Simulation summary

We ran r2SCAN+D3(BJ) on VNbRb2O2I8 (P-1, triclinic) and found that its mean density of states in a window of roughly ±0.4 eV centred on EF is 0.382 states/eV per atom, its degree of spin polarisation around EF is 16.83 %, its largest atomic spin magnetic moment is 1.155 μ_B and its mixing energy relative to RbVOI4 and RbNbOI4 in the C2/m structure is 12.83 meV/atom.